ordered In0.2Al0.8P in R3m, #160 by r²SCAN -> ΔHf -0.7 eV atom⁻¹
GaAl2NP2 in Cm, #8 by LDA (remark: doubtful: it includes the strain energy of another functional's geometry) -> ΔHf -0.7 eV atom⁻¹
Fe6Co3SiGe2 in C2/m, #12 by r2SCAN+rVV10 -> ΔHf -0.1 eV atom⁻¹
BaPt4Au in P-6m2, #187 by RPA@r2SCAN -> ΔHf -0.5 eV atom⁻¹
TaMo2Pt in Ama2, #40 by HSE06 (remark: doubtful: it includes the strain energy of another functional's geometry) -> ΔHf -0.3 eV atom⁻¹
ScAlO3 perovskite in Pnma by SevenNet-0+D3(BJ) (machine-learned potential) -> ΔHf -3.4 eV atom⁻¹
ordered Cs1.5Rb0.5AgP in Pm, #6 by PBEsol -> ΔHf -0.3 eV atom⁻¹
K2H6GeO6 in R-3, #148 by RPA@r2SCAN -> ΔHf -1.4 eV atom⁻¹
ordered ScAsS0.5Te2.5 in R3m, #160 by LDA (remark: doubtful: it includes the strain energy of another functional's geometry) -> ΔHf -0.7 eV atom⁻¹
HfNi2Si2 in I4/mmm by HSE06 (remark: doubtful: it includes the strain energy of another functional's geometry) -> ΔHf -0.8 eV atom⁻¹
rhombohedral BaTiO3 in R3m by WC (remark: doubtful: it includes the strain energy of another functional's geometry) -> ΔHf -3.4 eV atom⁻¹ [experimental value: BaTiO3 (α): formation enthalpy -1651.8 kJ/mol, or -3.424 eV/atom (298 K)]
ordered Mg0.4Zn0.4Cd0.2O in Cm, #8 by MS-PBEl -> ΔHf -1.7 eV atom⁻¹